Q: What does PBEsol+DMFT give for MgFePd6 (Fmm2)?
A: The calculated bandgap energy is 0.00 eV.

Q: What does DFT-HSE06 give for Mg5ZrTa3 (C2/c)?
A: The calculated bandgap energy is 0.00 eV.

Q: What does r2SCANh give for LiTcO4 (Cmcm)?
A: The calculated bandgap energy is 4.50 eV.

Q: What does TM give for Ba2GdNbO6 (Fm-3m)?
A: The calculated bandgap energy is 2.84 eV.

Task: estimate the BLYP result for tetragonal Mn5Pt4Au (#123) (no spin).
Answer: calculated bandgap energy 0.00 eV

Task: estimate the DFT-HSE06 result for rhombohedral ScZn3AlO6 (#160) (at 1.5 GPa).
Answer: calculated bandgap energy 3.90 eV

Measurements on unstrained CdS (hexagonal, P63mc) find a band gap of 2.42 eV.
Q: What does DD-r2SCANH give for wurtzite cadmium sulfide (-0.5% uniaxial strain along [1-100])?
A: The calculated bandgap energy is 2.53 eV.

Task: estimate the DFT-HSE06 result for tetragonal Ba9Ge4O (#87) (+1% uniaxial strain along [001]).
Answer: calculated bandgap energy 0.38 eV

Task: estimate the DFT-PBEsol result for tetragonal RbAgBr3 (#87) (+1% uniaxial strain along [100]).
Answer: calculated bandgap energy 0.00 eV

Task: estimate the DFT-HSE06 result for Fe4CoNi15 (P4/mmm).
Answer: calculated bandgap energy 0.00 eV

Task: estimate the BEEF-vdW result for triclinic ordered Zr0.5Ti0.5Se3 (#2).
Answer: calculated bandgap energy 0.26 eV

Q: What does r2SCAN+SOC give for RbRaF6 (P-3)?
A: The calculated bandgap energy is 0.00 eV.

In the lab, unstrained NiTi (austenite, Pm-3m) shows a band gap of 0 eV (metallic, no gap).
Q: What does DFT-HSE06 give for R-phase NiTi (#147) (-0.5% uniaxial strain along [0001])?
A: The calculated bandgap energy is 0.00 eV.

Q: What does SCAN0 give for orthorhombic Na2MgIBr3 (#71) (at 1.5 GPa)?
A: The calculated bandgap energy is 5.31 eV.

Q: What does DFT-r2SCAN give for orthorhombic WCu (#51) (on the lattice of WIr)?
A: The calculated bandgap energy is 0.00 eV.

Experiment gives unstrained AuIn2 (Fm-3m) a band gap of 0 eV (a metal, no gap).
Q: What does DFT-HSE06 give for AuIn2 (Fm-3m) (+1.5% uniaxial strain along [111], other dimensions held)?
A: The calculated bandgap energy is 0.00 eV.